Computed values

| Crystal | Symmetry | System | Functional | Remark | Result |
|---|---|---|---|---|---|
| monoclinic Ni3In2Sb2 | #12 | - | r2SCAN meta-GGA | - | density of states within about 0.2 eV of the Fermi level 0.388 states/eV per atom |
| cubic Ni2MnIn(110) slab | #225 | 6.3 Å thin film | RPBE | - | net moment 1.09 μB/atom |
| PdGa5 | I4/mcm | - | r2SCAN meta-GGA | doubtful | density of states within about 0.4 eV of the Fermi level 0.214 states/eV per atom |
| GeSi3 | P21/m | neutral Si interstitial, 32-atom cell | DFT (PBE) | - | largest shift of a host atom 0.132 Å |